Simulation summary

bixbyite yttrium oxide, Si incorporated on the O sublattice (Si_O); r²SCAN with HSE06 band edges (remark: an unsure finite-size correction); zero-phonon line for hole capture in charge state +3: 3.25 eV; relaxation energy E_rel (hole capture, initial charge +3): 0.97 eV; mean phonon energy of the q → q + 1 hole-capture transition with q = +3: 53 meV; lower bound on the Huang–Rhys factor S for hole capture in charge state +3: 18.5; classical barrier for nonradiative hole capture in charge state +3: 1.34 eV; emission FWHM at room temperature for hole capture in charge state +3: 0.61 eV
cubic diamond (carbon), Cu at a substitutional site (Cu_C); r²SCAN with HSE06 band edges (remark: this method missed its lab check on levels); zero-phonon line for hole capture in charge state -1: 2.89 eV; relaxation energy E_rel (hole capture, initial charge -1): 0.20 eV; mean phonon energy of the q → q + 1 hole-capture transition with q = -1: 106 meV; lower bound on the Huang–Rhys factor S for hole capture in charge state -1: 1.9; classical barrier for nonradiative hole capture in charge state -1: 9.04 eV; emission FWHM at room temperature for hole capture in charge state -1: 0.35 eV
2H-molybdenum disulfide, Cl incorporated on the S sublattice (Cl_S); DD-RSH-CAM (remark: this method missed its lab check on levels); zero-phonon line for hole capture in charge state 0: 0.82 eV; relaxation energy E_rel (hole capture, initial charge 0): 0.30 eV; mean phonon energy of the q → q + 1 hole-capture transition with q = 0: 28 meV; lower bound on the Huang–Rhys factor S for hole capture in charge state 0: 10.5; classical barrier for nonradiative hole capture in charge state 0: 0.23 eV; peak photon energy emitted if hole capture by the 0 charge state is radiative: 0.53 eV
4H-silicon carbide, Zn interstitial (Zn_i); r²SCAN with HSE06 band edges (remark: a lower state may be missing); zero-phonon line for hole capture in charge state 0: 2.56 eV; relaxation energy E_rel (hole capture, initial charge 0): 0.99 eV; emission FWHM at room temperature for hole capture in charge state 0: 0.61 eV
indium aluminum nitride InAl7N8 (Cm), Fe interstitial (Fe_i), ordered alloy; DD-RSH-CAM (remark: a lower state may be missing; this method missed its lab check on levels); zero-phonon line for hole capture in charge state +1: 3.01 eV; relaxation energy E_rel (hole capture, initial charge +1): 0.62 eV; peak photon energy emitted if hole capture by the +1 charge state is radiative: 2.39 eV; emission FWHM at room temperature for hole capture in charge state +1: 0.62 eV
HZO (P21), N incorporated on the O sublattice (N_O), chemically ordered alloy, host site 2a with 2 Zr/1 Hf/1 O coordination, d_avg = 2.21 Å; r²SCAN with HSE06 band edges (remark: this method missed its lab check on levels); ZPL energy for electron capture by the 0 charge state: 3.52 eV; structural relaxation energy after a defect of charge 0 captures an electron: 1.05 eV; mean phonon energy E_ph for capture of an electron by the 0 charge state: 54 meV; lower bound on the Huang–Rhys factor S for electron capture in charge state 0: 19.5; classical electron capture barrier ΔE_b (initial charge 0): 1.44 eV; PL band width W(300 K) for electron capture by the 0 state: 0.64 eV
ferroelectric orthorhombic hafnium oxide, Gd incorporated on the Hf sublattice (Gd_Hf); r²SCAN with HSE06 band edges + a polaron self-interaction correction (remark: a charge may not be stable; this method missed its lab check on levels); ZPL energy for electron capture by the 0 charge state: 5.29 eV; structural relaxation energy after a defect of charge 0 captures an electron: 1.19 eV; mean phonon energy E_ph for capture of an electron by the 0 charge state: 52 meV; lower bound on the Huang–Rhys factor S for electron capture in charge state 0: 22.8; classical electron capture barrier ΔE_b (initial charge 0): 3.53 eV; PL band width W(300 K) for electron capture by the 0 state: 0.67 eV
silicon, I at a substitutional site (I_Si); r²SCAN with HSE06 band edges; ZPL energy for electron capture by the +2 charge state: 0.74 eV; structural relaxation energy after a defect of charge +2 captures an electron: 0.03 eV; PL band width W(300 K) for electron capture by the +2 state: 0.10 eV
rhombohedral yttrium oxyfluoride (R-3m), W interstitial (W_i); DD-RSH-CAM (remark: a lower state may be missing; a charge may not be stable; this method missed its lab check on levels); ZPL energy for electron capture by the +3 charge state: 4.60 eV; structural relaxation energy after a defect of charge +3 captures an electron: 0.97 eV; mean phonon energy E_ph for capture of an electron by the +3 charge state: 62 meV; lower bound on the Huang–Rhys factor S for electron capture in charge state +3: 15.7; classical electron capture barrier ΔE_b (initial charge +3): 3.38 eV; PL peak position for radiative electron capture by the +3 charge state: 3.63 eV
Si2ON2 (Cmc21), interstitial Co; DD-RSH-CAM (remark: a lower state may be missing; this method missed its lab check on levels); ZPL energy for electron capture by the +2 charge state: 4.30 eV; structural relaxation energy after a defect of charge +2 captures an electron: 0.86 eV; mean phonon energy E_ph for capture of an electron by the +2 charge state: 85 meV; lower bound on the Huang–Rhys factor S for electron capture in charge state +2: 10.1; classical electron capture barrier ΔE_b (initial charge +2): 3.46 eV; PL peak position for radiative electron capture by the +2 charge state: 3.44 eV
2H-molybdenum diselenide (P63/mmc), Ga incorporated on the Mo sublattice (Ga_Mo); DFT-HSE06 (remark: not checked against measurements); ZPL energy for electron capture by the 0 charge state: 0.89 eV; structural relaxation energy after a defect of charge 0 captures an electron: 0.04 eV; PL peak position for radiative electron capture by the 0 charge state: 0.85 eV; PL band width W(300 K) for electron capture by the 0 state: 0.10 eV
alpha-quartz GeO2 (P3121), interstitial Cu; r²SCAN with HSE06 band edges (remark: a lower state may be missing; an unsure finite-size correction); ZPL energy for electron capture by the +2 charge state: 3.51 eV; structural relaxation energy after a defect of charge +2 captures an electron: 1.37 eV; mean phonon energy E_ph for capture of an electron by the +2 charge state: 45 meV; lower bound on the Huang–Rhys factor S for electron capture in charge state +2: 30.4; classical electron capture barrier ΔE_b (initial charge +2): 0.83 eV; PL band width W(300 K) for electron capture by the +2 state: 0.70 eV